1. SiGe (F-43m) with Ga on 1.56% of the Ge sites (3.7×10²⁰ cm⁻³), ordered alloy, periodic array of neutral dopants, at the undoped r2SCAN lattice, no spin-orbit coupling: LAK on r²SCAN geometries (remark: the same calculation in HSE06 missed its lab check) optical m* for p-type carriers 0.319 m0, ħω_p 1.26 eV
2. B-doped Si (Fd-3m, 3.12 at.% substitutional B, 1.5×10²¹ cm⁻³), neutral dopants arranged periodically, fixed undoped r2SCAN cell, without spin-orbit interaction: LAK on r²SCAN geometries (remark: the same calculation in HSE06 missed its lab check) optical m* for p-type carriers 0.410 m0, ħω_p 2.28 eV
3. P-4m2 Si₃Ge with 7.5×10²⁰ Ga atoms/cm³ occupying 6.25% of the Ge positions, long-range-ordered alloy, regularly spaced neutral dopants, constrained to the pristine r2SCAN cell, no SO coupling: r2SCAN (remark: the same calculation in HSE06 missed its lab check) optical m* for p-type carriers 0.345 m0, ħω_p 1.74 eV
4. SiGe (F-43m) with Tl on 3.12% of the Si sites (7.3×10²⁰ cm⁻³), ordered alloy, periodic array of neutral dopants, at the undoped r2SCAN lattice, no spin-orbit coupling: r2SCAN (remark: the same calculation in HSE06 missed its lab check) optical m* for p-type carriers 0.328 m0, ħω_p 1.75 eV
5. P-4m2 Si₃Ge with 2.5×10²⁰ In atoms/cm³ occupying 2.08% of the Ge positions, long-range-ordered alloy, regularly spaced neutral dopants, constrained to the pristine r2SCAN cell, no SO coupling: TASK on r²SCAN geometries (remark: the same calculation in HSE06 missed its lab check) optical m* for p-type carriers 0.302 m0, ħω_p 1.07 eV
6. 2H-WS₂ (space group P63/mmc) with Nb replacing 4.17% of the W atoms (7.7×10²⁰ cm⁻³), layered bulk, neutral dopants in a periodic supercell, undoped r2SCAN+rVV10 lattice parameters, without SOC: HSE06 on r²SCAN+rVV10 geometries (remark: this method missed its lab check) optical m* for p-type carriers 0.728 m0, ħω_p 1.20 eV
7. Si3Ge (P-4m2) with B on 3.12% of the Ge sites (3.8×10²⁰ cm⁻³), ordered alloy, periodic array of neutral dopants, at the undoped r2SCAN lattice, no spin-orbit coupling: r2SCAN (remark: the same calculation in HSE06 missed its lab check) optical m* for p-type carriers 0.326 m0, ħω_p 1.26 eV
8. 2H-MoSe₂ (space group P63/mmc) with P replacing 1.56% of the Se atoms (5.0×10²⁰ cm⁻³), layered bulk, neutral dopants in a periodic supercell, undoped r2SCAN+rVV10 lattice parameters, without SOC: TASK on r²SCAN+rVV10 geometries (remark: the same calculation in HSE06 missed its lab check; the mass is rough, as the band is strongly mixed; the sampled k-points may miss some valleys) optical m* for p-type carriers 1.13 m0, ħω_p 0.783 eV
9. 2H-MoSe₂:Nb (P63/mmc, 12.5% Mo-site substitution, [Nb] = 2.0×10²¹ cm⁻³), layered bulk, neutral dopants in a periodic supercell, undoped r2SCAN+rVV10 lattice parameters, without SOC: HSE06 on r²SCAN+rVV10 geometries (remark: this method missed its lab check; the sampled k-points may miss some valleys) optical m* for p-type carriers 0.931 m0, ħω_p 1.73 eV
10. SiGe (F-43m) with B on 1.56% of the Ge sites (3.7×10²⁰ cm⁻³), ordered alloy, periodic array of neutral dopants, at the undoped r2SCAN lattice, no spin-orbit coupling: LAK on r²SCAN geometries (remark: the same calculation in HSE06 missed its lab check) optical m* for p-type carriers 0.316 m0, ħω_p 1.26 eV
11. SiGe (F-43m) with In on 3.12% of the Ge sites (7.3×10²⁰ cm⁻³), ordered alloy, periodic array of neutral dopants, at the undoped r2SCAN lattice, no spin-orbit coupling: LAK on r²SCAN geometries (remark: the same calculation in HSE06 missed its lab check) optical m* for p-type carriers 0.343 m0, ħω_p 1.72 eV
12. 2H-WS2 (P63/mmc) with P on 1.56% of the S sites (5.7×10²⁰ cm⁻³), bulk layered crystal, periodic array of neutral dopants, at the undoped r2SCAN+rVV10 lattice, no spin-orbit coupling: HSE06 on r²SCAN+rVV10 geometries (remark: this method missed its lab check) optical m* for p-type carriers 0.726 m0, ħω_p 1.04 eV
13. InP (F-43m) at a substitutional Ge doping level of 7.3×10²⁰ cm⁻³ (P-site dopant fraction x = 3.7%), periodic impurity array (q = 0), undoped r2SCAN+rVV10 latt. params., w/o SOC: r2SCAN (remark: the same calculation in HSE06 missed its lab check; the mass is rough, as the band is strongly mixed) optical m* for p-type carriers 0.528 m0, ħω_p 1.38 eV
14. Tl-doped SiGe (F-43m, 6.25% of Ge sites substituted, 1.5×10²¹ cm⁻³), long-range-ordered alloy, regularly spaced neutral dopants, constrained to the pristine r2SCAN cell, no SO coupling: TASK on r²SCAN geometries (remark: the same calculation in HSE06 missed its lab check; the mass is rough, as the band is strongly mixed) optical m* for p-type carriers 0.324 m0, ħω_p 2.50 eV
15. 2H-MoS2 (P63/mmc) with Ta on 12.5% of the Mo sites (2.3×10²¹ cm⁻³), bulk layered crystal, periodic array of neutral dopants, at the undoped r2SCAN+rVV10 lattice, no spin-orbit coupling: TASK on r²SCAN+rVV10 geometries (remark: the same calculation in HSE06 missed its lab check; the band is ill-defined at some k-points) optical m* for p-type carriers 0.896 m0, ħω_p 1.88 eV
16. 2H-MoSe₂ (space group P63/mmc) with Ta replacing 4.17% of the Mo atoms (6.7×10²⁰ cm⁻³), layered bulk, neutral dopants in a periodic supercell, undoped r2SCAN+rVV10 lattice parameters, without SOC: HSE06 on r²SCAN+rVV10 geometries (remark: this method missed its lab check; the sampled k-points may miss some valleys) optical m* for p-type carriers 0.942 m0, ħω_p 0.992 eV
17. 4H polytype of SiC (P6₃mc) with aluminum substituted for 2.08% of its silicon atoms (1.0×10²¹ dopants per cm³), ordered array of neutral impurities on hexagonal (h) sites, 4 nearest-neighbor C, pure host's r2SCAN lattice, local symmetry 3m, spin-orbit coupling neglected: TASK on r²SCAN geometries (remark: the same calculation in HSE06 missed its lab check; another form is close in energy, and other methods may prefer it) optical m* for p-type carriers 1.11 m0, ħω_p 1.12 eV
18. Tl-doped SiGe (F-43m, 6.25% of Si sites substituted, 1.5×10²¹ cm⁻³), long-range-ordered alloy, regularly spaced neutral dopants, constrained to the pristine r2SCAN cell, no SO coupling: TASK on r²SCAN geometries (remark: the same calculation in HSE06 missed its lab check; the mass is rough, as the band is strongly mixed) optical m* for p-type carriers 0.333 m0, ħω_p 2.46 eV
19. 2H-WS₂ (space group P63/mmc) with P replacing 2.08% of the S atoms (7.7×10²⁰ cm⁻³), layered bulk, neutral dopants in a periodic supercell, undoped r2SCAN+rVV10 lattice parameters, without SOC: HSE06 on r²SCAN+rVV10 geometries (remark: this method missed its lab check) optical m* for p-type carriers 0.744 m0, ħω_p 1.19 eV
20. Al-doped Si (Fd-3m, 3.12 at.% substitutional Al, 1.5×10²¹ cm⁻³), neutral dopants arranged periodically, fixed undoped r2SCAN cell, without spin-orbit interaction: LAK on r²SCAN geometries (remark: the same calculation in HSE06 missed its lab check) optical m* for p-type carriers 0.417 m0, ħω_p 2.26 eV
21. P-4m2 Si₃Ge with 1.9×10²⁰ B atoms/cm³ occupying 1.56% of the Ge positions, long-range-ordered alloy, regularly spaced neutral dopants, constrained to the pristine r2SCAN cell, no SO coupling: r2SCAN (remark: the same calculation in HSE06 missed its lab check) optical m* for p-type carriers 0.318 m0, ħω_p 0.904 eV
22. 2H-MoSe₂:As (P63/mmc, 6.25% Se-site substitution, [As] = 2.0×10²¹ cm⁻³), layered bulk, neutral dopants in a periodic supercell, undoped r2SCAN+rVV10 lattice parameters, without SOC: HSE06 on r²SCAN+rVV10 geometries (remark: this method missed its lab check; the sampled k-points may miss some valleys) optical m* for p-type carriers 0.972 m0, ħω_p 1.69 eV
23. SiGe (F-43m) at a substitutional Al doping level of 8.7×10²⁰ cm⁻³ (Si-site dopant fraction x = 3.7%), long-range-ordered alloy, regularly spaced neutral dopants, constrained to the pristine r2SCAN cell, no SO coupling: LAK on r²SCAN geometries (remark: the same calculation in HSE06 missed its lab check) optical m* for p-type carriers 0.350 m0, ħω_p 1.85 eV
24. Si3Ge (P-4m2) with B on 12.5% of the Ge sites (1.5×10²¹ cm⁻³), ordered alloy, periodic array of neutral dopants, at the undoped r2SCAN lattice, no spin-orbit coupling: r2SCAN (remark: the same calculation in HSE06 missed its lab check) optical m* for p-type carriers 0.377 m0, ħω_p 2.35 eV